Calculated properties

According to r2SCAN+rVV10, C21H13ClO (space group P-1, no. 2) has an electrons per atom (filled shells, Cl 3p) of 5.1 and a band centre from the valence band top (filled shells, Cl 3p) of -3.61 eV.
At the r2SCAN+U level, MnHf(AsO4)2 (space group I-4m2) shows an electrons per atom (filled shells, As 4p) of 1.2, a band centre from the valence band top (filled shells, As 4p) of -6.04 eV, an electrons per atom (filled shells, O 2p) of 5.0 and a band centre from the valence band top (filled shells, O 2p) of -3.73 eV.
According to r²SCAN, InAg6Sb (space group Pmm2, no. 25) has an electrons per atom (filled shells, Sb 5s) of 1.8, a band centre from the Fermi level (filled shells, Sb 5s) of -9.48 eV, an electrons per atom (filled shells, Sb 5p) of 3.9 and a band centre from the Fermi level (filled shells, Sb 5p) of -3.56 eV.
According to r²SCAN, Re3Ge7 (space group Cmcm) has an electrons per atom (filled shells, Re 5d) of 6.2, a band centre from the Fermi level (filled shells, Re 5d) of -3.08 eV, an electrons per atom (filled shells, Ge 4s) of 1.4, a band centre from the Fermi level (filled shells, Ge 4s) of -9.07 eV, an electrons per atom (filled shells, Ge 4p) of 2.6 and a band centre from the Fermi level (filled shells, Ge 4p) of -4.39 eV.
According to r2SCAN+rVV10, GaIn2LiI4 (space group P2/m, no. 10) has an electrons per atom (filled shells, I 5p) of 5.3 and a band centre from the valence band top (filled shells, I 5p) of -3.22 eV.
At the r²SCAN level, CoFeMnSi (space group F-43m, no. 216) shows an electrons per atom (filled shells, Mn 3d) of 5.8, a band centre from the Fermi level (filled shells, Mn 3d) of -2.49 eV, an electrons per atom (filled shells, Fe 3d) of 7.1, a band centre from the Fermi level (filled shells, Fe 3d) of -1.77 eV, an electrons per atom (filled shells, Co 3d) of 8.0 and a band centre from the Fermi level (filled shells, Co 3d) of -2.15 eV.
At the r²SCAN level, Pt4ZrSc5 (space group P4/mmm, no. 123) shows an electrons per atom (filled shells, Sc 3d) of 1.8, a band centre from the Fermi level (filled shells, Sc 3d) of -2.61 eV, an electrons per atom (filled shells, Zr 4d) of 3.3, a band centre from the Fermi level (filled shells, Zr 4d) of -0.96 eV, an electrons per atom (filled shells, Pt 5d) of 9.0 and a band centre from the Fermi level (filled shells, Pt 5d) of -3.82 eV.
According to r2SCAN+rVV10, P4O9 (space group R-3c, no. 167) has an electrons per atom (filled shells, P 3p) of 1.3, a band centre from the valence band top (filled shells, P 3p) of -5.69 eV, an electrons per atom (filled shells, O 2p) of 4.9 and a band centre from the valence band top (filled shells, O 2p) of -3.77 eV.
According to r²SCAN, ZrSc2Se4 (space group C2/m, no. 12) has an electrons per atom (filled shells, Sc 3d) of 1.7, an electrons per atom (filled shells, Zr 4d) of 2.9, an electrons per atom (filled shells, Se 4p) of 4.7 and a band centre from the Fermi level (filled shells, Se 4p) of -4.14 eV.
At the r²SCAN level, Zn6Hf2Sc (space group P6/mmm, no. 191) shows an electrons per atom (filled shells, Sc 3d) of 2.2, a band centre from the Fermi level (filled shells, Sc 3d) of -1.67 eV, an electrons per atom (filled shells, Hf 5d) of 3.7, a band centre from the Fermi level (filled shells, Hf 5d) of -1.94 eV, an electrons per atom (filled shells, Zn 3d) of 9.9 and a band centre from the Fermi level (filled shells, Zn 3d) of -7.32 eV.
According to r²SCAN, PdMn4Zr5 (space group P4/mmm, no. 123) has an electrons per atom (filled shells, Zr 4d) of 3.2, a band centre from the Fermi level (filled shells, Zr 4d) of -1.79 eV, an electrons per atom (filled shells, Mn 3d) of 5.6, a band centre from the Fermi level (filled shells, Mn 3d) of -2.74 eV, an electrons per atom (filled shells, Pd 4d) of 9.2 and a band centre from the Fermi level (filled shells, Pd 4d) of -3.66 eV.
At the r²SCAN level, MnMoNb2 (space group Fm-3m, no. 225) shows an electrons per atom (filled shells, Nb 4d) of 4.2, a band centre from the Fermi level (filled shells, Nb 4d) of -2.35 eV, an electrons per atom (filled shells, Mo 4d) of 5.4, a band centre from the Fermi level (filled shells, Mo 4d) of -2.22 eV, an electrons per atom (filled shells, Mn 3d) of 5.8 and a band centre from the Fermi level (filled shells, Mn 3d) of -1.84 eV.
According to r2SCAN+rVV10, KTlZrTe3 (space group P21/m) has an electrons per atom (filled shells, Te 5s) of 1.8, a band centre from the valence band top (filled shells, Te 5s) of -10.85 eV, an electrons per atom (filled shells, Te 5p) of 4.6 and a band centre from the valence band top (filled shells, Te 5p) of -2.33 eV.
According to r²SCAN, Rh5V4 (space group I4/mmm, no. 139) has an electrons per atom (filled shells, V 3d) of 3.8, a band centre from the Fermi level (filled shells, V 3d) of -2.11 eV, an electrons per atom (filled shells, Rh 4d) of 8.2 and a band centre from the Fermi level (filled shells, Rh 4d) of -3.33 eV.
According to r2SCAN+U, CaCo2O10P2 (space group Fddd, no. 70) has an electrons per atom (filled shells, Co 3d) of 6.9, a band centre from the Fermi level (filled shells, Co 3d) of -3.90 eV, an electrons per atom (filled shells, P 3p) of 1.0, a band centre from the Fermi level (filled shells, P 3p) of -5.19 eV, an electrons per atom (filled shells, O 2p) of 5.0 and a band centre from the Fermi level (filled shells, O 2p) of -3.05 eV.
According to r²SCAN, Sc6BiP2Se3 (space group C2/m) has an electrons per atom (filled shells, P 3p) of 4.1, a band centre from the Fermi level (filled shells, P 3p) of -3.60 eV, an electrons per atom (filled shells, Se 4p) of 4.8 and a band centre from the Fermi level (filled shells, Se 4p) of -4.65 eV.